TM run on orthorhombic InB₃N₃P [Amm2] finished: theoretical band gap = 0.00 eV
HSEsol run on tetragonal AlNi₂Ti₃ [P4/mmm] finished: theoretical band gap = 0.00 eV
hybrid DFT (HSE06) run on Ag₆LaBa₂, film with its surfaces parallel to the (10-10) planes, approximately 7 Å in thickness, {11-20}-oriented in the parent hexagonal frame, mercury in place of the outermost silver finished: theoretical band gap = 0.00 eV
hybrid DFT (HSE06) run on tetragonal CuGaOs₂LaC [P4mm] finished: theoretical band gap = 0.00 eV